According to rev-vdW-DF2//r²SCAN+rVV10, the reaction C2H5* + H2O → C2H6O + H* at a full inhibitor layer of iodoethane (bound by EtI → C2H5* + I*; 1.7 per nm²) on amorphous HfO2 with 6.7 OH/nm² (simulation cell cross-section 1.19 nm²) (remark: r2SCAN+rVV10 missed its lab check on layers' densities and losses; one patch of a glass that a learned potential made) has a barrier height measured from the adsorbed state of 1.70 eV, an energy of the transition state with respect to the separated reactants of 1.03 eV and an energy of the adsorbed products relative to the separated reactants of -0.71 eV.
At the r²SCAN+rVV10 level, (cyclopentadienyl)tris(dimethylamido)hafnium adsorbed on TiN(111):NH (one NH in each N site of the next layer to grow) (simulation cell cross-section 0.93 nm²) shows a smallest adsorbate–substrate H–H separation of 2.04 Å and a net Bader charge of the adsorbed molecule of 0.00 e.
According to transition-state theory on optB88-vdW//r²SCAN+rVV10, tricarbonyl(trimethylenemethane)ruthenium adsorbed on a full inhibitor layer of (dimethylamino)trimethylsilane (bound by SiMe3(NMe2) → SiC5H14N* + ½ H2; 1.9 per nm²) on clean Ru(0001) (simulation cell cross-section 1.57 nm²) (remark: not checked against measurements; it binds more strongly between the inhibitors; with estimated vibrations) has a base-10 logarithm of the rate constant for desorption of the intact molecule in s⁻¹ at 150 °C of 12.3.
According to transition-state theory on optB88-vdW//r²SCAN+rVV10, the reaction O-[C6H11]* + HfCl4 → O-HfCl3* + [C6H11]Cl at a full inhibitor layer of 3-hexyne (bound by hexyne + H* → C6H11*; 2.8 per nm²) on Co native oxide surface model: wurtzite CoO(0001), 5.7 OH/nm², all bridging (1.40 nm² periodic slab, gas held at 10 Pa) (remark: not checked against measurements; from a constrained structure, not a true saddle; the final products' energy is unknown; this method nearly closes the oxide's gap; with estimated vibrations) has a log10 of the net turnover frequency in s⁻¹ at 150 °C, neglecting competing reactions of -30.8, a log10 of the net turnover frequency in s⁻¹ at 250 °C, neglecting competing reactions of -25.1 and a log10 of the net turnover frequency in s⁻¹ at 350 °C, neglecting competing reactions of -21.2.
At the transition-state theory on r²SCAN+rVV10 level, Co(CO)3(NO) adsorbed on a full inhibitor layer of aniline (bound by aniline → C6H6N* + ½ H2; 5.4 per nm²) on clean Cu(111) (1.48 nm² periodic slab, gas held at 10 Pa) (remark: not checked against measurements; with estimated vibrations) shows a log10 of the fractional coverage of physisorbed or chemisorbed intact molecules in equilibrium with the gas at 250 °C, not counting reactions of -10.8.
According to transition-state theory on rev-vdW-DF2//r²SCAN+rVV10, HfCl4 adsorbed on a full inhibitor layer of acetic acid (bound by AcOH → C2H3O2* + ½ H2; 5.2 per nm²) on bare cubic TaN(100), distorted (1.54 nm² cell, gas at 10 Pa) (remark: not checked against measurements; its electronic state is in doubt; the ideal slab's distortion is peculiar to this cell; with estimated vibrations) has a log10 of the fractional coverage of physisorbed or chemisorbed intact molecules in equilibrium with the gas at 250 °C, not counting reactions of -10.5.
According to transition-state theory on optB88-vdW//r²SCAN+rVV10, the reaction [C5H7O2]* + Ru(tmm)(CO)3 → [C5H7O2]Ru(tmm)(CO)2* + CO (Ru(tmm)(CO)3 = tricarbonyl(trimethylenemethane)ruthenium) at a full inhibitor layer of acetylacetone (enol) (bound by Hacac → C5H7O2* + ½ H2; 3.3 per nm²), less one molecule per cell, on clean Mo(110) (1.54 nm² periodic slab, gas held at 10 Pa) (remark: not checked against measurements; from a constrained structure, not a true saddle; the constraint may raise the top; with estimated vibrations) has a log k (base 10, k in s⁻¹) for the surface reaction from the adsorbed state at 250 °C of -1.2.
According to ωB97M-V//r²SCAN+rVV10, bis(ethylcyclopentadienyl)ruthenium adsorbed on a full inhibitor layer of 1,2-ethanedithiol (bound by ethanedithiol + NH2* → C2H5S2* + NH3; 3.4 per nm²), less one molecule per cell, on a-Si3N4 with 4.3 NH2/nm² and 4.3 NH/nm² (simulation cell cross-section 1.16 nm²) (remark: not checked against measurements; one patch of a glass that a learned potential made; the reference layer relaxed to a lower form; the slab has a lower form) has a molecular ΔE_ads (negative for binding) of -0.96 eV.
According to transition-state theory on optB88-vdW//r²SCAN+rVV10, the reaction CCTBA → Co2(CO)5(C6H10)* + CO (CCTBA = dicobalt hexacarbonyl tert-butylacetylene) at a full inhibitor layer of (dimethylamino)trimethylsilane (bound by SiMe3(NMe2) + H* → SiC3H9* + C2H7N; 2.8 per nm²), less one molecule per cell, on amorphous SiO2 with 4.1 OH/nm² (1.45 nm² periodic slab, gas held at 10 Pa) (remark: not checked against measurements; from a constrained structure, not a true saddle; one patch of a glass that a learned potential made; the slab has a lower form; with estimated vibrations) has a log10 of the net turnover frequency in s⁻¹ at 150 °C, neglecting competing reactions of -5.3, a log10 of the net turnover frequency in s⁻¹ at 250 °C, neglecting competing reactions of -4.4 and a log10 of the net turnover frequency in s⁻¹ at 350 °C, neglecting competing reactions of -3.7.
At the transition-state theory on HSE06-D3(BJ)//r²SCAN+rVV10 level, the reaction [C4H9S]* + MoO2Cl2 → Cl* + [C4H9S]MoO2Cl at a full inhibitor layer of butanethiol (bound by BuSH + OH* → C4H9S* + H2O; 5.5 per nm²), less one molecule per cell, on hydroxylated wz-ZnO(0001) slab with a bridging OH surface density of 5.6 nm⁻² (1.44 nm² periodic slab, gas held at 10 Pa) (remark: not checked against measurements; in the adsorbed product the ligand only bridges to the surface; other bonds change too; the polar slab has an unscreened field; the separated products may be too high; with estimated vibrations) shows a decadic logarithm of the rate constant for release of the gaseous product from the surface in s⁻¹ at 400 °C of 12.8.
At the r²SCAN+rVV10 level, the reaction HfCp(OMe)3 → Hf(C5H5)(OMe)2* + OMe* (HfCp(OMe)3 = (cyclopentadienyl)trimethoxohafnium) at a full inhibitor layer of butanethiol (bound by BuSH → C4H9S* + ½ H2; 6.1 per nm²) on clean W(110) (simulation cell cross-section 1.48 nm²) (remark: not checked against measurements; from a constrained structure, not a true saddle; the inhibitors move aside, over an unknown barrier) shows an energy of the transition state with respect to the separated reactants of 7.32 eV, a barrier height measured from the adsorbed state of 7.77 eV and a ΔETS, inhibited minus uninhibited surface, each at its best site of 10.63 eV.
According to transition-state theory on optB88-vdW//r²SCAN+rVV10, the reaction [C5H14NSi]* + Ru(tmm)(CO)3 → [C5H14NSi]Ru(tmm)(CO)2* + CO (Ru(tmm)(CO)3 = tricarbonyl(trimethylenemethane)ruthenium) at a full inhibitor layer of (dimethylamino)trimethylsilane (bound by SiMe3(NMe2) → SiC5H14N* + H*; 2.7 per nm²) on clean (111) face of CoSi2 exposing a Si-Co-Si triple layer (1.10 nm² periodic slab, gas held at 10 Pa) (remark: not checked against measurements; from a constrained structure, not a true saddle; the final products' energy is unknown; with estimated vibrations) has a log10 of the net turnover frequency in s⁻¹ at 150 °C, neglecting competing reactions of -36.7, a log10 of the net turnover frequency in s⁻¹ at 250 °C, neglecting competing reactions of -30.3 and a log10 of the net turnover frequency in s⁻¹ at 350 °C, neglecting competing reactions of -25.9.
According to transition-state theory on r²SCAN+rVV10, the reaction [C6H5N]H* + MoO2(acac)2 → [C6H5N]MoO2(acac)* + Hacac (MoO2(acac)2 = bis(acetylacetonato)dioxomolybdenum) at a full inhibitor layer of aniline (bound by aniline + OH* → C6H6N* + H2O; 4.5 per nm²), less one molecule per cell, on amorphous Al2O3 with 7.2 OH/nm² (1.11 nm² periodic slab, gas held at 10 Pa) (remark: not checked against measurements; one patch of a glass that a learned potential made; the slab has a lower form; with estimated vibrations) has a log10(k_−1/s⁻¹) for the reverse step at 250 °C of -0.2 and a log10 of the reaction probability per impingement at T = 250 °C of -15.2.
At the transition-state theory on rev-vdW-DF2//r²SCAN+rVV10 level, the reaction [C5H4N]* + MoCl5 → Cl* + [C5H4N]MoCl4* at a full inhibitor layer of pyridine (bound by pyridine → C5H4N* + ½ H2; 4.2 per nm²) on clean Pt(111) (1.67 nm² periodic slab, gas held at 10 Pa) (remark: not checked against measurements; each molecule is taken to wait as the bound ion; from a constrained structure, not a true saddle; the adsorbed precursor is ionized, so this holds only at about one per cell; the product can fall back, so it assumes a further step that takes 1 s; with estimated vibrations) shows a log10 of the net turnover frequency in s⁻¹ at 250 °C, neglecting competing reactions of -17.1, a log10 of the net turnover frequency in s⁻¹ at 400 °C, neglecting competing reactions of -13.7 and a log10 of the net turnover frequency in s⁻¹ at 550 °C, neglecting competing reactions of -13.4.
According to transition-state theory on r²SCAN+rVV10, the reaction Ru(EtCp)* + H2 → RuH* + EtCpH on amorphous WO3 with 4.1 OH per nm² (a model of tungsten's native oxide), carrying the product of O-H* + Ru(EtCp)(dmpd) → O-Ru(EtCp)* + Hdmpd (1.46 nm² cell, gas at 10 Pa) (remark: not checked against measurements; a structure isn't fully relaxed; one patch of a glass that a learned potential made; the precursor's own reaction is doubtful; with estimated vibrations) has an Arrhenius-form activation energy for release of the gaseous product from the surface at 250 °C of 3.51 eV, a log10 of the prefactor of desorption of the gaseous product in s⁻¹ at 250 °C of 19.0 and a decadic logarithm of the rate constant for release of the gaseous product from the surface in s⁻¹ at 250 °C of -14.8.
At the r²SCAN+rVV10 level, the reaction Si-H* + MoO2Cl2 → Si-MoO2Cl* + HCl on Si(110) at 1 ML H coverage (one H on every top-layer Si) (simulation cell cross-section 1.25 nm²) (remark: this method missed its lab check on barriers; a higher saddle may lie on the way; a spin crossing wasn't calculated; an unconfirmed saddle) shows a barrier height measured from the adsorbed state of 1.72 eV and an energy of the transition state with respect to the separated reactants of 1.37 eV.